Computed values

hybrid DFT (HSE06) predicts that a freestanding sheet of ordered Bi2S1.5Te1.5 has a theoretical bandgap energy of 0.94 eV.